First-principles data

Task: estimate the r2SCAN meta-GGA result for TiMoCrMn (F-43m).
Answer: mean atoms-in-molecules (AIM) charge on Ti 1.20 e, mean atoms-in-molecules (AIM) charge on Mo -0.41 e, mean atoms-in-molecules (AIM) charge on Cr -0.15 e and mean atoms-in-molecules (AIM) charge on Mn -0.64 e

Task: estimate the r2SCAN+rVV10 result for Ba6P3N (R-3).
Answer: mean atoms-in-molecules (AIM) charge on Ba 1.27 e, mean atoms-in-molecules (AIM) charge on P -1.92 e and mean atoms-in-molecules (AIM) charge on N -1.87 e

Q: What does r2SCAN meta-GGA give for orthorhombic Y₆Zn₅In (Immm)?
A: The mean atoms-in-molecules (AIM) charge on Y is 1.48 e, the mean atoms-in-molecules (AIM) charge on Zn is -1.45 e and the mean atoms-in-molecules (AIM) charge on In is -1.65 e.

Task: estimate the r2SCAN meta-GGA result for trigonal Ca₂MgIn₆ (P3̄m1).
Answer: mean atoms-in-molecules (AIM) charge on Ca 1.37 e, mean atoms-in-molecules (AIM) charge on Mg 1.43 e and mean atoms-in-molecules (AIM) charge on In -0.69 e

Task: estimate the r2SCAN meta-GGA result for GdRuGe (Pnma).
Answer: mean atoms-in-molecules (AIM) charge on Gd 1.44 e, mean atoms-in-molecules (AIM) charge on Ru -0.94 e and mean atoms-in-molecules (AIM) charge on Ge -0.50 e

Task: estimate the r2SCAN meta-GGA result for rhombohedral La₃Mg₇Ag₂ (R3̄m).
Answer: mean atoms-in-molecules (AIM) charge on La 0.92 e, mean atoms-in-molecules (AIM) charge on Mg 0.41 e and mean atoms-in-molecules (AIM) charge on Ag -2.83 e

Q: What does r2SCAN meta-GGA give for monoclinic Ca₄Zn₃Ga₅ (Pm)?
A: The mean atoms-in-molecules (AIM) charge on Ca is 1.35 e, the mean atoms-in-molecules (AIM) charge on Zn is -0.52 e and the mean atoms-in-molecules (AIM) charge on Ga is -0.76 e.

Task: estimate the r2SCAN+U+rVV10 result for MnMo2O8 (P-1).
Answer: mean atoms-in-molecules (AIM) charge on Mn 2.06 e, mean atoms-in-molecules (AIM) charge on Mo 2.81 e and mean atoms-in-molecules (AIM) charge on O -0.96 e

Q: What does r2SCAN meta-GGA give for tetragonal Ti₂CuH₂ (I4/mmm)?
A: The mean atoms-in-molecules (AIM) charge on Ti is 1.40 e, the mean atoms-in-molecules (AIM) charge on Cu is -1.27 e and the mean atoms-in-molecules (AIM) charge on H is -0.76 e.

Q: What does r2SCAN meta-GGA give for orthorhombic Rh₂PtAl (Cmmm)?
A: The mean atoms-in-molecules (AIM) charge on Rh is -0.69 e, the mean atoms-in-molecules (AIM) charge on Pt is -0.55 e and the mean atoms-in-molecules (AIM) charge on Al is 1.93 e.

Task: estimate the r2SCAN+U result for cubic LaMn₃Cr₄O₁₂ (Im3̄).
Answer: mean atoms-in-molecules (AIM) charge on La 2.14 e, mean atoms-in-molecules (AIM) charge on Mn 1.81 e, mean atoms-in-molecules (AIM) charge on Cr 1.88 e and mean atoms-in-molecules (AIM) charge on O -1.26 e

Q: What does r2SCAN meta-GGA give for rhombohedral Mg₂InIrO₆ (R3)?
A: The mean atoms-in-molecules (AIM) charge on Mg is 1.76 e, the mean atoms-in-molecules (AIM) charge on In is 1.95 e, the mean atoms-in-molecules (AIM) charge on Ir is 2.05 e and the mean atoms-in-molecules (AIM) charge on O is -1.25 e.

Q: What does r2SCAN meta-GGA give for tetragonal Pt₁₂AgSn₃ (P4/mmm)?
A: The mean atoms-in-molecules (AIM) charge on Pt is -0.34 e, the mean atoms-in-molecules (AIM) charge on Ag is 0.31 e and the mean atoms-in-molecules (AIM) charge on Sn is 1.25 e.

Task: estimate the r2SCAN meta-GGA result for orthorhombic LiBaLuO₃ (Cmcm).
Answer: mean atoms-in-molecules (AIM) charge on Li 0.86 e, mean atoms-in-molecules (AIM) charge on Ba 1.54 e, mean atoms-in-molecules (AIM) charge on Lu 2.12 e and mean atoms-in-molecules (AIM) charge on O -1.50 e

Q: What does r2SCAN+rVV10 give for triclinic C₁₈H₁₈CoN₄O₆ (P1̄)?
A: The mean atoms-in-molecules (AIM) charge on N is -1.33 e, the mean atoms-in-molecules (AIM) charge on H is 0.25 e, the mean atoms-in-molecules (AIM) charge on Co is 1.43 e, the mean atoms-in-molecules (AIM) charge on C is 0.39 e and the mean atoms-in-molecules (AIM) charge on O is -1.26 e.

Q: What does r2SCAN+rVV10 give for Ag2HgGeTe4 (I-42m)?
A: The mean atoms-in-molecules (AIM) charge on Ag is 0.12 e, the mean atoms-in-molecules (AIM) charge on Hg is 0.19 e, the mean atoms-in-molecules (AIM) charge on Ge is 0.47 e and the mean atoms-in-molecules (AIM) charge on Te is -0.22 e.